- Na-Ag-Sn compound Na2AgSn (space group P6_3/mmc): MACE-MPA-0 (machine-learned potential) volume 26.3 Å3/atom